* cubic TiGe (F-43m, cubic): HSE calculated VBM–CBM gap 0.65 eV